DFT results

r2SCAN+rVV10 gives a-B36H29Si28N7 (1.835 g/cm3) (remark: a learned potential made the glass) a tensile modulus of 73.556 GPa, an average atomic coordination of 4.720, an average bond distance of 1.935 Å, a ΔEf of -0.007 eV atom⁻¹ and a pressure (p) of -0.032 GPa.
r2SCAN+rVV10 gives a-Si81N19 (2.563 g/cm3) (remark: a learned potential made the glass) a tensile modulus of 142.620 GPa, an average atomic coordination of 3.827, an average bond distance of 2.171 Å, a ΔEf of -0.102 eV atom⁻¹ and a pressure (p) of 1.383 GPa.
r2SCAN+rVV10 predicts that amorphous Si51H49 at 1.882 g/cm³ (remark: a learned potential made the glass) has a tensile modulus of 54.717 GPa, an average atomic coordination of 4.000, an average bond distance of 2.324 Å, a ΔEf of 0.169 eV atom⁻¹ and a pressure (p) of 3.567 GPa.
r2SCAN+rVV10 predicts that amorphous Si56H34N10 at 2.216 g/cm³ (remark: a learned potential made the glass) has a tensile modulus of 89.992 GPa, an average bond distance of 2.173 Å, a ΔEf of 0.003 eV atom⁻¹ and a pressure (p) of 5.097 GPa.
r2SCAN+rVV10 predicts that a-Si41C31H15N13 (2.603 g/cm3) (remark: a learned potential made the glass) has a tensile modulus of 232.481 GPa, an average bond distance of 1.880 Å, a ΔEf of -0.172 eV atom⁻¹ and a pressure (p) of -5.687 GPa.
r2SCAN+rVV10 gives a-Si66H34 (2.218 g/cm3) (remark: a learned potential made the glass) a tensile modulus of 92.537 GPa, an average bond distance of 2.318 Å, a ΔEf of 0.233 eV atom⁻¹ and a pressure (p) of 5.857 GPa.
r2SCAN+rVV10 gives a-Si81N12O7 (2.475 g/cm3) (remark: a learned potential made the glass) a tensile modulus of 128.756 GPa, an average bond distance of 2.183 Å, a ΔEf of -0.274 eV atom⁻¹ and a pressure (p) of 1.323 GPa.
r2SCAN+rVV10 predicts that a-B44H30Si26 (1.751 g/cm3) (remark: a learned potential made the glass) has a tensile modulus of 69.712 GPa, an average atomic coordination of 5.205, an average bond distance of 1.948 Å, a ΔEf of 0.108 eV atom⁻¹ and a pressure (p) of -0.462 GPa.
r2SCAN+rVV10 predicts that a-Si88H12 (2.258 g/cm3) (remark: a learned potential made the glass) has a tensile modulus of 104.321 GPa, an average atomic coordination of 4.007, an average bond distance of 2.347 Å, a ΔEf of 0.240 eV atom⁻¹ and a pressure (p) of 1.569 GPa.
r2SCAN+rVV10 predicts that amorphous C58H30Si12 at 2.226 g/cm³ (remark: a learned potential made the glass) has a tensile modulus of 168.001 GPa, an average atomic coordination of 3.512, an average bond distance of 1.647 Å, a ΔEf of 0.254 eV atom⁻¹ and a pressure (p) of 6.722 GPa.
r2SCAN+rVV10 gives a-Si38H35C27 (2.136 g/cm3) (remark: a learned potential made the glass) a tensile modulus of 110.180 GPa, an average bond distance of 1.937 Å, a ΔEf of 0.074 eV atom⁻¹ and a pressure (p) of -0.441 GPa.
r2SCAN+rVV10 gives a-Si65N24H11 (2.355 g/cm3) (remark: a learned potential made the glass) a tensile modulus of 122.260 GPa, an average atomic coordination of 3.715, an average bond distance of 2.094 Å, a ΔEf of -0.261 eV atom⁻¹ and a pressure (p) of -1.225 GPa.
r2SCAN+rVV10 gives a-B36Si27N24C13 (2.659 g/cm3) (remark: a learned potential made the glass) a tensile modulus of 257.564 GPa, an average bond distance of 1.781 Å, a ΔEf of -0.252 eV atom⁻¹ and a pressure (p) of -2.134 GPa.
r2SCAN+rVV10 predicts that a-C65H22Si13 (2.106 g/cm3) (remark: a learned potential made the glass) has a tensile modulus of 161.765 GPa, an average atomic coordination of 3.348, an average bond distance of 1.623 Å, a ΔEf of 0.317 eV atom⁻¹ and a pressure (p) of 1.097 GPa.
r2SCAN+rVV10 predicts that a-Si64N26C10 (2.445 g/cm3) (remark: a learned potential made the glass) has a tensile modulus of 155.514 GPa, an average bond distance of 2.027 Å, a ΔEf of -0.256 eV atom⁻¹ and a pressure (p) of -4.926 GPa.
r2SCAN+rVV10 predicts that a-Si92C8 (2.266 g/cm3) (remark: a learned potential made the glass) has a tensile modulus of 116.342 GPa, an average bond distance of 2.308 Å, a ΔEf of 0.290 eV atom⁻¹ and a pressure (p) of -2.506 GPa.